Simulation summary

Q: What does r2SCAN meta-GGA give for Al₂CuLa (Cmcm, No. 63)?
A: The La-5d N(EF) per eV per La atom is 1.11, the La-4f N(EF) per eV per La atom is 0.073, the Cu-3d N(EF) per eV per Cu atom is 0.13 and the Al-3p N(EF) per eV per Al atom is 0.48.

Q: What does r2SCAN meta-GGA give for GaAu₃Ca₂ (Cm, No. 8)?
A: The Ca-3d N(EF) per eV per Ca atom is 0.38, the Au-5d N(EF) per eV per Au atom is 0.083, the Ga-4s N(EF) per eV per Ga atom is 0.056 and the Ga-4p N(EF) per eV per Ga atom is 1.13.

Task: estimate the r2SCAN meta-GGA result for YSc (C2/m).
Answer: Y-4d N(EF) per eV per Y atom 0.76 and Sc-3d N(EF) per eV per Sc atom 1.01

Q: What does r2SCAN meta-GGA give for PdIr₂Mg₂Sc₅ (P4/mbm, No. 127)?
A: The Sc-3d N(EF) per eV per Sc atom is 1.10, the Ir-5d N(EF) per eV per Ir atom is 0.34 and the Pd-4d N(EF) per eV per Pd atom is 0.20.

Q: What does r2SCAN meta-GGA give for Cu₆Pt₃Pd (P2₁/m, No. 11)?
A: The Pd-4d N(EF) per eV per Pd atom is 0.26, the Pt-5d N(EF) per eV per Pt atom is 0.48 and the Cu-3d N(EF) per eV per Cu atom is 0.21.

Q: What does r2SCAN meta-GGA give for Ni₇Zr₄Ge₆ (Im3̄m, No. 229)?
A: The Zr-4d N(EF) per eV per Zr atom is 0.97, the Ni-3d N(EF) per eV per Ni atom is 0.88, the Ge-4s N(EF) per eV per Ge atom is 0.027 and the Ge-4p N(EF) per eV per Ge atom is 0.30.

Task: estimate the r2SCAN meta-GGA result for Fe₄MgGe₆ (I4̄2m, No. 121).
Answer: Fe-3d N(EF) per eV per Fe atom 0.26, Ge-4s N(EF) per eV per Ge atom 0.006 and Ge-4p N(EF) per eV per Ge atom 0.052

Task: estimate the r2SCAN meta-GGA result for Co₃FeLaB (P6/mmm, No. 191).
Answer: La-5d N(EF) per eV per La atom 0.26, La-4f N(EF) per eV per La atom 0.089, Fe-3d N(EF) per eV per Fe atom 0.37, Co-3d N(EF) per eV per Co atom 1.03 and B-2p N(EF) per eV per B atom 0.20

Task: estimate the r2SCAN meta-GGA result for Ba2PtAu (Fm-3m).
Answer: Ba-5d N(EF) per eV per Ba atom 0.61, Pt-5d N(EF) per eV per Pt atom 0.10 and Au-5d N(EF) per eV per Au atom 0.032

Task: estimate the r2SCAN meta-GGA result for PtPdV (Imm2, No. 44).
Answer: V-3d N(EF) per eV per V atom 0.93, Pd-4d N(EF) per eV per Pd atom 0.23 and Pt-5d N(EF) per eV per Pt atom 0.24

Task: estimate the r2SCAN meta-GGA result for Pd₄Sr₃Si₂ (C2/m, No. 12).
Answer: Sr-4d N(EF) per eV per Sr atom 0.38, Pd-4d N(EF) per eV per Pd atom 0.24 and Si-3p N(EF) per eV per Si atom 0.72

Task: estimate the r2SCAN meta-GGA result for Mg4Pd3 (R-3).
Answer: Pd-4d N(EF) per eV per Pd atom 0.14